Computed values

crystal; symmetry; method; energy above hull (E_hull) [meV/atom]; cohesive energy per atom [eV/atom]; density of states at the Fermi level [per eV per atom]; crystallographic density Dx [g/cm³]; formation energy with SOC [eV/atom]
SrEuAg2Sb2; P-3m1; r²SCAN+rVV10; 2; 3.57; 0.09; 7.10; -0.861